Simulation summary

Task: estimate the HSE06+D3(BJ) result for trigonal Sn3Se2Te4 in P-3m1 (same cell size and shape as Zr3Se2Te4).
Answer: average DOS within approximately ±0.2 eV of the Fermi level 0.255 states/eV per atom

Q: What does rMS-RPBEl give for trigonal AlW5N6 in P3m1?
A: The average DOS within approximately ±0.4 eV of the Fermi level is 0.559 states/eV per atom.